DFT results

Compound & Space group & Theory & Lowest zone-center optical phonon frequency (negative if imaginary) [cm-1] \\
\hline
GaPSe$_4$ & P$\bar{4}$2c, tetragonal & HSE06+D3 & 37.14 \\